First-principles data

DFT-PBEsol run on hexagonal lanthanum(III) oxide finished: B_0 = 124 GPa; vs lab value: bulk modulus = 113 GPa (A-type hexagonal)
DFT-PBEsol run on ordered La2FeAl0.5Ga0.5C (space group I4/mmm, #139) finished: B_0 = 90 GPa
MACE-MPA-0 (machine-learned potential) run on ZnCd3Mg2Te6 (space group Cm, #8) finished: B_0 = 35 GPa
DFT-PBEsol run on ordered In0.5Al0.5As0.125P0.625Sb0.25 (space group P1, #1) finished: B_0 = 65 GPa
DFT-PBEsol run on ZrPd5In4 (space group P4/mmm) finished: B_0 = 132 GPa
DFT-PBEsol run on TiZr2Si2 (space group P4/mbm, #127) finished: B_0 = 147 GPa
PET-MAD-S 1.6 (machine-learned potential) run on Pb5Se5S (space group C2/m, #12) finished: B_0 = 40 GPa
MACE-MPA-0 (machine-learned potential) run on ordered ScAs0.125P0.375Sb0.5 (space group I4/mmm, #139) finished: B_0 = 74 GPa
PET-OMat-S (machine-learned potential) run on InNiO3 (space group R3c) finished: B_0 = 130 GPa
MACE-MPA-0+D3(BJ) (machine-learned potential) run on ordered Cu2Zn0.5Cd0.5GeSSe3 (space group Cm, #8) finished: B_0 = 68 GPa
MACE-MPA-0 (machine-learned potential) run on TaLaN2O (space group Pmc2_1, #26) finished: B_0 = 171 GPa
PET-OMat-S (machine-learned potential) run on PbGe3STe3 (space group Cm) finished: B_0 = 29 GPa
MACE-MPA-0 (machine-learned potential) run on Ga5Co2Hf (space group I4/mmm, #139) finished: B_0 = 122 GPa
SevenNet-l3i5 (machine-learned potential) run on Sc2Ni2Zn (space group Immm) finished: B_0 = 118 GPa
DFT-PBEsol run on Cu4Pt5Mo (space group P4/mmm, #123) finished: B_0 = 236 GPa
MACE-MPA-0+D3(BJ) (machine-learned potential) run on ordered Sc0.625In0.375N (space group P4mm, #99) finished: B_0 = 192 GPa